crystal & case & method & remark & result \\
\hline
SiO2 (amorphous, surface OH: 4.1 nm⁻²) & band of the bend of OH bonded to Si (mixed with the motion of the slab's own bonds; the 3rd highest in wavenumber of 3 such; 2 modes per cell) at the reacting site after the step O-H* + O-MoOCl3* → (O)2MoOCl2* + HCl (earlier: MoOCl4 binds at O-H and loses Cl as HCl), lateral cell size 1.5 nm² & DFT-PBEsol & such values missed their lab check in r2SCAN+rVV10; one small patch, and a learned potential made the glass; another conformer than in r2SCAN+rVV10; the product may have lower forms & mean harmonic wavenumber weighted by IR intensity 833 cm⁻¹ \\
a-In-Zn-O (cation ratio In:Zn = 1:1) & O atom (bonded to 3 In at 2.10 to 2.16 Å), no defects, quench #6 & DFT (r2SCAN) & such values missed their lab check; a learned potential made the glass & ¹⁷O C_Q 2.30 MHz; EFG tensor asymmetry 0.28 \\
gas-phase dissociative ionization e⁻ + Hf(OMe)3(SMe) → Hf(OMe)3 + SMe⁺ (rearranged) + 2 e⁻ & - & ωB97M-V//ωB97X-D3(BJ) & not checked against measurements & thermochemical threshold at 0 K 11.75 eV \\
fluorine-passivated Ge(100)-2×1 surface with one fluorine atom on each dimer atom & etch step (*Ge)2GeF2 + H2O(g) → (*Ge)GeF2(OH) + *GeH (H2O breaking the Ge-Ge back bond; once the site has reacted with 1 F2), periodic slab with a lateral area of 1.28 nm² & transition-state theory on r²SCAN+rVV10 & this method missed its lab check on barriers & log base 10 of the number of barrier crossings per second per open site from the gas at 250 °C and 1 Torr -4.2; log base 10 of the number of barrier crossings per second per open site from the gas at 600 °C and 1 Torr -1.6; base-10 logarithm of the first-order rate constant in s⁻¹ for reaction of the adsorbed reactant at 25 °C -10.4; base-10 logarithm of the first-order rate constant in s⁻¹ for reaction of the adsorbed reactant at 250 °C -0.6; base-10 logarithm of the first-order rate constant in s⁻¹ for reaction of the adsorbed reactant at 600 °C 4.6 \\
amorphous In-Ga-Zn-O (In:Ga:Zn = 5:1:3) & O atom (bonded to 2 In and 2 Zn; 3.28 Å from the defect) at an O vacancy (charge 0; the missing O was bonded to 1 In, 1 Ga and 1 Zn; nearest metals Ga at 1.4 Å, Zn at 1.6 Å, In at 2.1 Å, Zn at 3.3 Å and Zn at 3.4 Å) & HSE06 on r²SCAN geometries & such values missed their lab check; a learned potential made the glass & ¹⁷O C_Q -1.28 MHz \\
Si adatom on the Rh(211) surface with an initial Si areal density of 4.5 nm⁻² & simulation cell of 1.78 nm² in the surface plane & optB88-vdW//rev-vdW-DF2 & the same calculation in rev-vdW-DF2 missed its lab check on clean surfaces & reaction energy of formation from gaseous SiH4 and gaseous H2 -1.46 eV \\
amorphous In-Ga-Zn-O (In:Ga:Zn = 1:3:2) & Zn atom (bonded to 4 O; 2.89 Å from the defect) at interstitial H (charge +1; as a hydroxyl; nearest metals Ga at 2.3 Å, Ga at 2.4 Å, Zn at 2.5 Å, Zn at 2.9 Å and Ga at 3.1 Å) & DFT (r2SCAN) & not checked against measurements; a learned potential made the glass; includes a lasting rearrangement of the glass; without the cell's charged background, about 0.2 eV higher per unit of positive charge; with the core hole its sign may differ & initial-state ΔBE(Zn 1s) vs. the Zn mean in the defect-free film 0.00 eV; change in the atom's initial-state Zn 1s binding energy on introducing the defect 0.11 eV \\
near-interface N vacancy complexed with 2 H atoms at Al2O3/GaN(0001) & d = 6.2 Å into GaN, interface 2: N-polar GaN(000-1)/Al2O3 & HISS & one site in one model; a metastable level in HSE06; the same calculation in HSE06 missed its lab check & (+2/+1) charge transition level above the VBM of GaN 0.26 eV; (+1/0) charge transition level above the VBM of GaN 3.88 eV; (0/-1) charge transition level above the VBM of GaN 3.55 eV \\
[Ru(HO2)2(H2O)4]²⁺(aq) + e⁻ ⇌ [Ru(HO2)2(H2O)4]⁺(aq) & ligand, in any protonation state: peroxide & PBE0-D3(BJ)/SMD//B3LYP-D4 with 12 explicit outer waters & the method's mean absolute error on like measurements is 0.19 V; a ligand is largely a radical, so the oxidation state is only formal & standard electrode potential vs SHE 0.99 V \\
reaction Ru(C6H6)(chd)* → Ru(C6H6)* + chd* on Ru(10-15) precovered with 5.9 NH per nm² & 1.69 nm² cell, chd: 1,3-cyclohexadiene & optB88-vdW//rev-vdW-DF2 & the same calculation in rev-vdW-DF2 missed its lab check on clean surfaces' barriers; the layer rearranges into a higher form than its reference, and a lower one may exist; the barrier may be far too high, as the path may not begin at the reactant's lowest pose; the search may have missed a lower arrangement of the layer; DFT didn't follow the whole path & barrier height from the adsorbed reactant to the transition state 1.10 eV \\
gas-phase ligand-exchange reaction Ti(CH3)Cl3 + SiH2Cl2 → TiHCl3 + SiHCl2CH3 & - & r²SCAN-D4//ωB97X-D3(BJ) & not checked against measurements & activation enthalpy at 298 K relative to the separated reactants on the singlet surface 92.6 kJ/mol \\
Si/Ce co-doped tetragonal ZrO2 (P42/nmc) with 3.12% Si and 3.12% Ce on the cation sites & zero external stress, random alloy modelled by one Zr30SiCeO64 SQS & DFT-PBEsol & not checked against measurements & average high-frequency dielectric constant ε_∞ 5.61 \\